{"formula": "Al5Fe12Dy2 (10-11) surface", "sg": "R3m", "xc": "r2SCAN meta-GGA", "surface energy [J/m²]": 1.8}
{"formula": "SnSr2Se4 (0 0 1) surface", "sg": "Ama2", "xc": "r²SCAN+rVV10", "surface energy [J/m²]": 0.6}
{"formula": "KGe2N3", "sg": "Cmc21", "case": "(010) surface", "xc": "r2SCAN meta-GGA", "surface energy [J/m²]": 1.1}
{"formula": "NiPt2Ge (1 1 0) surface", "sg": "Fmmm", "case": "ISPIN = 1", "xc": "r2SCAN meta-GGA", "surface energy [J/m²]": 1.7}